Formula	Symmetry	Method	Colour CIELAB (L*)	Colour CIELAB (a*)	Colour CIELAB (b*)	Colour CIELAB (C*)
tetragonal Pd15ZnBi4	P4/mmm, No. 123	r2SCAN meta-GGA	85	0.00	2	2